Simulation summary

r²SCAN on HSE06 geometries gives the complex formed by the O vacancy and a W-on-Hf substitution in HfO4Zr [#7] (polar orthorhombic phase, Hf and Zr in alternate (001) planes, charge 0, spin 1, on the O site with 2 Hf and 2 Zr at a mean 2.19 Å, about C1 symmetry, nucleus: Zr with 6 O at 2.04 to 2.36 Å, 3.3 Å from the atom with the most spin) a net spin within the atom's Voronoi cell of -0.001 electrons.
ωB97M-V/SMD//B3LYP-D4 with no outer waters gives the aqueous conversion of [La(C6H5O7)(OH)(H2O)5]⁻ (square antiprismatic, singlet, ligand bound by 2 carboxyl O, protonated at alcohol O) to [La(C6H5O7)(OH)(H2O)3]⁻ (pentagonal bipyramidal, singlet, ligand bound by 1 alcohol OH and 2 carboxyl O, protonated at coordinated alcohol O) (balanced by liquid water; ligand, in any protonation state: citrate) (remark: not checked against measurements) a ΔG°(25 °C) of -18.7 kJ/mol.
PBEsol ΔSCF on r²SCAN+rVV10 geometries predicts that a surface Ru atom (bonded to H and 9 Ru; level with the adsorbate-free surface's top heavy atom) beside intact adsorbed 2,2,6,6-tetramethyl-3,5-heptanedione (enol) on bare Ru(0001) (coverage 0.63 per nm²) (remark: its lab check passed, but had no case like this) has a Ru 3d5/2 core-level binding energy relative to E_F (calibrated against one experimental peak) of 279.66 eV and a Ru 3d5/2 BE shift from the substrate signal of -0.33 eV.
r²SCAN+rVV10 predicts that titanium-doped Hf0.25Zr0.75O2 in the polar Pca2_1 phase, Ti on 3.12% of cation sites (zero pressure, one Zr24Hf7TiO64 SQS) (remark: not checked against measurements) has an a-axis length of 5.258 Å, a b of 5.041 Å and a cell length c of 5.067 Å.
a mean-field microkinetic model on optB88-vdW//rev-vdW-DF2 (worse than guessing on published processes) gives thermal ALD of Ir on Ir(211) from Ir(EtCp)(chd), then N2H4 (doses: 10 Pa for 2 s then 100 Pa for 10 s, with 5 s purges, chd: 1,3-cyclohexadiene) (remark: this model missed its lab check; every site acts as a step edge in the model; the precursor already loosens a ligand as it lands; the model has no sink for the precursor's carbon, so any that stays limits growth; unlimited, CVD-like growth from an endless supply of gas, with solid C favoured; not yet steady) a net growth per cycle (GPC) of Ir at 100 °C of 22 atoms/nm².
RPBE//r²SCAN+rVV10 predicts that the etch step (*Si)2(*SiBr)SiBr + Br2(g) → (*Si)2SiBr2 + *SiBr2 (Br2 breaking the Si-Si dimer bond) on Si(100)-(2×1):Br with one Br on each dimer atom (1.18 nm² supercell) (remark: r2SCAN+rVV10 missed its lab check on barriers; a lower path may exist) has an activation energy E_a, referenced to the adsorbed state of 2.04 eV and a relative energy of the transition state, with the separated reactants as zero of 2.15 eV.
r²SCAN+rVV10 predicts that the reaction Sn(CO)* + 4 F* → Sn vacancy + SnF4(CO)(g) at a top Sn atom (originally bonded to 6 F) on SnF4 (001) surface (1.65 nm² supercell) (remark: not checked against measurements; a state may be metastable) has an energy required for desorption of the etch product of 3.96 eV.
DD-PBE0 on HSE06 geometries predicts that the complex formed by a Si-on-B substitution and a Mg-on-B substitution in hexagonal BN (at the measured lattice, charge +1, spin 1/2, about C1 symmetry, nucleus: N with 3 B at 1.44 to 1.45 Å, 2.39 Å from the atom with the most spin) has an isotropic hyperfine parameter A_iso of ¹⁴N of 8.87 MHz, a ¹⁴N anisotropic hyperfine constant b (A∥ = a + 2b) of 2.58 MHz, a quadrupolar coupling constant C_Q for nitrogen-14 of 0.26 MHz and a net spin within the atom's Voronoi cell of 0.041 electrons.
optB88-vdW//rev-vdW-DF2 predicts that H2O2(ad) → OOH(ad) + H(ad) on Cp/Mo(110) (Cp precoverage 2.3 × 10¹⁴ cm⁻²) (supercell area of 1.75 nm²) (remark: the same calculation in rev-vdW-DF2 missed its lab check on clean surfaces' barriers; only an estimate, as no saddle converged; a reactant or product has no intact minimum) has a saddle-point energy with respect to the gaseous reactant of -1.55 eV.
rev-vdW-DF2 predicts that the reaction SiH2Cl2* → SiHCl2* + H* on Co/Si-terminated CoSi(100) precovered with 1.9 (EtCp) per nm² (supercell area of 1.56 nm²) has a Si-H bond length in the transition state (breaking bond) of 2.59 Å, a ν‡ (magnitude of the imaginary frequency, fixed slab) of 477 cm⁻¹, a transition-state net Bader charge of the adsorbate of -0.45 e and a zero-point energy contribution to the forward activation barrier of -0.06 eV.
r²SCAN with HSE06 band edges predicts that a Ba-on-Te substitution in alpha-O2Te (chemical potentials referenced to the elemental phases) (remark: not checked against measurements) has a midgap formation energy of -4.17 eV and a favored charge state for the Fermi level at the gap center of -2 e.
LAK with a full core hole on r²SCAN geometries predicts that an O atom (neighbours Ga at 1.83 Å (which has 4 O), Zn at 2.06 Å (4 O), In at 2.14 Å (5 O), Zn at 2.16 Å (5 O); 2.58 Å from the defect) at an O vacancy (charge +2; the missing O was bonded to 2 In and 1 Ga; nearest metals In at 2.2 Å, Ga at 2.3 Å, In at 2.6 Å, In at 3.0 Å and Ga at 3.4 Å) in amorphous In-Ga-Zn oxide (In:Ga:Zn = 3:2:1) (remark: such values missed their lab check; a learned potential made the glass) has a shift in the O K-edge absorption threshold with respect to the same atom without the defect of -0.48 eV and a centre-of-gravity shift of the O K-edge absorption spectrum with respect to the same atom in the defect-free cell of -0.28 eV.
PBEsol gives the band of the rock of CH3 bonded to N (the 2nd highest in wavenumber of 3 such; one mode per cell) at the reacting site after the step N-Hf(NH2)(NMe2)2* + NH3 → N-Hf(NH2)2(NMe2)* + HNMe2 (earlier: Hf(NMe2)4 binds at N-H and loses NMe2 as HNMe2, then NH3 replaces the grafted group's NMe2 with NH2, releasing HNMe2) on (0001)-oriented β-Si3N4 with 6.0 NH2 and 6.0 NH surface species per nm² (1.5 nm² surface cell) (remark: not checked against measurements; another conformer than in r2SCAN+rVV10; the product may have lower forms; rough, from few k-points) an infrared intensity per cell, sum of the two in-plane polarizations of 4.1 km/mol.
RPBE at r²SCAN's lattice predicts that interstitial O next to interstitial O in cubic Y2O3 [Ia-3] (charge -2, C1 symmetry, local vibrational mode: the 2nd highest of 4) (remark: its lab check passed, but had no case like this; may lie within the host's longitudinal optical band) has a harmonic frequency of 635 cm⁻¹.
PBEsol ΔSCF on HSE06 geometries predicts that an Al atom (bonded to 3 N at 1.89 to 1.95 Å; 1.8 Å from the defect's centre; 5.8 Å into the Al0.25Ga0.75N from the interface at the metal face (0001) of Al0.25Ga0.75N) at an N vacancy (charge 0; spin moment 1 μB; 5.8 Å into the Al0.25Ga0.75N from the interface at the N face (000-1) of Al0.25Ga0.75N) in a stack of Si3N4 on the polar planes of Al0.25Ga0.75N (remark: atoms' shifts narrowly missed their lab check; one small model of the interface; the frozen core made Al's shifts 12% off in test molecules) has an initial-state part of the defect-induced Al 2p BE shift (same atom, with vs. without the defect) of 0.50 eV and a final-state term of ΔE_B(Al 2p) relative to the same atom in the defect-free model of -0.48 eV.
DD-RSH-CAM gives an Au-on-Zr substitution in O6Pb2TiZr [#160] (remark: spin-orbit coupling matters here, and is left out; less sure for a partly filled d or f shell) a (+/−) charge transition level above the VBM of 1.17 eV and a (+/−) charge transition level below the CBM of 3.24 eV.